First-principles data

wurtzite Al0.67Sc0.33N alloyed with La at 4.17% of the cation sites, stress-free, single Al30Sc16La2N48 special quasirandom structure, lowest-barrier path found without constraints for polarization reversal in 48 formula units / HSE06 on r2SCAN+rVV10 geometries (remark: not checked against measurements) / switching barrier Eb: 59.6 meV per formula unit
amorphous Al2O3 with 7.2×10¹⁴ OH/cm², inhibitor layer of butyl(dimethylamino)dimethylsilane (bound by SiMe2(nBu)(NMe2) + H* → SiC6H15* + C2H7N), surface cell area 1.11 nm² / ωB97M-V//r2SCAN+rVV10 (remark: r2SCAN+rVV10 missed its lab check on layers' densities and losses; one patch of a glass that a learned potential made; the slab has a lower form) / saturated surface coverage, with filling stopped when sites run out or the energy gain per further molecule is more than 0.5 eV below that of the first: 2.7 molecules per nm²